At the PET-MAD-S 1.6 (machine-learned potential) level, Zn6Te5O (P31m) shows a shear modulus (VRH average) of 26.24 GPa, a Young's modulus (Voigt–Reuss–Hill average) of 68.16 GPa, a maximum phonon frequency at Γ (simulation cell) of 418.8 1/cm, an energy relative to the composition-weighted average of ZnO and ZnTe in their P63mc forms of 96.45 meV atom⁻¹, a polycrystalline Poisson's ratio ν (Hill average) of 0.299 and a longitudinal wave velocity of the polycrystalline aggregate of 3.962 km s⁻¹.